r²SCAN predicts that BaGa2Se2Te2 (Cccm) has a min. optical phonon freq. at Γ (imag. as negative) of 29.10 cm-1, a directionally averaged lattice thermal conductivity κ_L at 300 K of 1.414 W/(m·K) and a κ_l,avg (300 K, no isotope scattering) of 1.432 W/(m·K).
PBEsol gives Nb5Si (Cmmm, no. 65) (fixed Nb5Ga cell) a min. optical phonon freq. at Γ (imag. as negative) of 75.97 cm-1.
HISS predicts that nickel germanide (NiGe) (P4/nmm, no. 129) (ε_biax = -4.5% in the (110) plane, all other strains zero) has a min. optical phonon freq. at Γ (imag. as negative) of 129.0 cm-1.
r²SCAN predicts that K3HCl2 (P-3m1, no. 164) (ε_[11-20] = -0.75%, uniaxial) has a min. optical phonon freq. at Γ (imag. as negative) of 68.01 cm-1, a one-third of the trace of the high-frequency dielectric tensor of 2.344 and a directionally averaged long-wavelength refractive index of 1.531.